DFT results

At the transition-state theory on optB88-vdW//r²SCAN+rVV10 level, the reaction [C2H5O]* + MoO2Cl2 → Cl* + [C2H5O]MoO2Cl at a full inhibitor layer of ethanol (bound by EtOH + OH* → C2H5O* + H2O; 3.4 per nm²), less one molecule per cell, on a-SiO2 (4.1 OH/nm²) (1.45 nm² periodic slab, gas held at 10 Pa) (remark: not checked against measurements; one patch of a glass that a learned potential made; the slab has a lower form; with estimated vibrations) shows a log10 of net reaction events per site per second at 250 °C, disregarding competing reactions of -5.2, a log10 of net reaction events per site per second at 400 °C, disregarding competing reactions of -4.1 and a log10 of net reaction events per site per second at 550 °C, disregarding competing reactions of -3.4.